Simulation summary

When an O atom (bonded to 1 In and 3 Ga; 3.68 Å from the defect) at an O vacancy holding one H (charge -1; as H on metal; the missing O was bonded to 1 In, 1 Ga and 1 Zn; nearest metals Zn at 1.5 Å, Ga at 2.0 Å, In at 2.8 Å, In at 3.2 Å and Ga at 3.3 Å) in melt-quenched amorphous InGaZnO₄ (quench rate 270 K/ps) is calculated with HSE06 on r2SCAN geometries (remark: such values missed their lab check; a learned potential made the glass; it may ionize in a larger cell; metals trap two of the electrons, and in HSE06 such forms are almost never as stable as charge +1), the quadrupole coupling C_Q of ¹⁷O is 2.11 MHz.